Computed values

hexagonal TmAgSn (space group P63mc) | r2SCAN meta-GGA | mean Bader basin volume (Tm) 17.1 Å³ | mean Bader basin volume (Ag) 23.3 Å³ | mean Bader basin volume (Sn) 28.7 Å³
orthorhombic K2LiSrBr5 (space group Cmc21) | r²SCAN+rVV10 | mean Bader basin volume (K) 21.9 Å³ | mean Bader basin volume (Li) 3.9 Å³ | mean Bader basin volume (Sr) 19.3 Å³ | mean Bader basin volume (Br) 43.1 Å³
tetragonal LaAcCr2O8 (space group I-4m2) | r²SCAN+U | mean Bader basin volume (La) 18.2 Å³ | mean Bader basin volume (Cr) 7.8 Å³ | mean Bader basin volume (Ac) 20.5 Å³ | mean Bader basin volume (O) 16.5 Å³
tetragonal CsInCl4 (space group I41/a) | r²SCAN+rVV10 | mean Bader basin volume (Cs) 37.4 Å³ | mean Bader basin volume (In) 16.5 Å³ | mean Bader basin volume (Cl) 35.5 Å³